Computed values

| Formula | System | Method | r(Ge–Br) for the newly formed bond, product [angstrom] |
|---|---|---|---|
| mono-H-terminated Ge(110), one H per top-layer Ge | etch step (*Ge)(*GeH)2GeBr + Br(g) → (*GeH)2GeBr2 + *Ge• (Br• breaking the Ge-Ge back bond), cell area 1.36 nm² | r²SCAN+rVV10 | 2.34 |